First-principles data

According to r²SCAN+rVV10, C₁₂H₅N₅O₂S₆ (space group P-1) has a hole effective mass at 9° from the c* axis of 2.6 m_e, an effective mass of holes at 18° to the ac-plane normal of 7.3 m_e and a hole effective mass mh* at 19° from [100] of 25 m_e.
According to r2SCAN meta-GGA, In₄RuSc₅ (space group P4/mmm) has a Ru atomic magnetic moment μ(Ru) of -0.07 Bohr magnetons.
According to r²SCAN+U, Cu3MnO6 (space group Cmmm) has a real part of the dielectric function at 633 nm of 6.6 and an imaginary part of the dielectric function at 633 nm of 11.
At the r2SCAN meta-GGA level, ZnTi2O2(PO4)2 (space group Fdd2) shows a c-axis hole effective mass of 1.4 m_e and an a-axis hole effective mass of 8.8 m_e.
At the r2SCAN meta-GGA level, Ba4SnSb (space group I41/amd) shows a calculated E_gap of 0.00 eV.
According to r2SCAN meta-GGA, Ag₃MnI₆O₁₈ (space group P-1) has a Mn atomic magnetic moment μ(Mn) of 3.30 Bohr magnetons.
At the r2SCAN meta-GGA level, Ni₅Fe₄ (space group Immm) shows a density of electronic states at εF of 0.68 per eV per atom.
According to r²SCAN+rVV10, La6PdCl11 (space group C2/m) has a net magnetic moment μ of 0.06 μB/atom.
At the r²SCAN+rVV10 level, BiZnCa₂Sb (space group Cmc2₁) shows an elastic constant C11 of 100 GPa, an elastic constant C12 of 35.4 GPa, an elastic constant C13 of 26.0 GPa, an elastic constant C22 of 76.4 GPa, an elastic constant C23 of 19.3 GPa and an elastic constant C33 of 50.3 GPa.
At the r²SCAN+U level, V₂MnAgO₇ (space group C2) shows an electric field gradient Vzz at Ag of 10.8 ×10²¹ V/m², an asymmetry parameter of the electric field gradient at Ag of 0.34, an electric field gradient Vzz at Mn of -3.93 ×10²¹ V/m², an asymmetry parameter of the electric field gradient at Mn of 0.13, an unsigned quadrupole coupling constant (QCC) of Mn of 31.4 MHz and a max. NQR freq. (Mn) of 9.38 MHz.
According to r2SCAN meta-GGA, V₂SrBa₂O₈ (space group R-3m) has a 5p orbital population per Ba atom (occupied states) of 5.9, a Ba 5p-band center vs. VBM (occupied states) of -10.06 eV, a 3d orbital population per V atom (occupied states) of 3.0, a V 3d-band center vs. VBM (occupied states) of -2.61 eV, a 2p orbital population per O atom (occupied states) of 5.0 and an O 2p-band center vs. VBM (occupied states) of -1.56 eV.
According to r²SCAN+rVV10, CrRbP₂Se₄S₃ (space group C2) has a highest spin moment in any atom-centred sphere of 2.77 Bohr magnetons.